DFT results

compound & symmetry & system & theory & remark & isotropic ²⁹Si hyperfine coupling a [MHz] & axial ²⁹Si hyperfine coupling b (A∥ = a + 2b) [MHz] \\
\hline
beta-Si3N4 & P63/m & B on Si's site next to Mg on Si's site, charge 0, spin 1/2, about C1 symmetry, nucleus: Si with 4 N at 1.70 to 1.85 Å, 1.85 Å from the atom with the most spin & DD-PBE0 on HSE06 geometries & the isotropic part lacks core polarization & 22.7 & 0.70 \\
c-Si & - & complex formed by a Se substitutional and a Cl interstitial ($\mathrm{Se_{Si}}$–$\mathrm{Cl_{i}}$), charge 0, spin 1/2, about Cs symmetry, nucleus: Si with 3 Si at 2.33 to 2.36 Å and 1 Se at 2.46 Å, with the most spin, mean of 2 alike & PBEsol on HSE06 geometries & probably depends on the cell's size; sensitive to the k-mesh; the isotropic part lacks core polarization & -3.45 & -4.52 \\